At the LDA (VWN) level, NbZrHf$_2$N$_4$ [P-6m2, #187] shows a density of states within about 0.2 eV of the Fermi level of 0.370 states/eV per atom.
According to HSE06, YLa$_3$C$_8$ [Immm, #71] has a theoretical band gap of 0.00 eV.
According to r2SCAN, NaCs$_2$AsBrCl$_5$ [I4mm, #107] has a theoretical band gap of 3.22 eV.
According to GFN1-xTB (tight binding), SnSi2Ge3 [Cm] has a lowest optical phonon at the zone centre (negative if imaginary) of 51.27 cm⁻¹.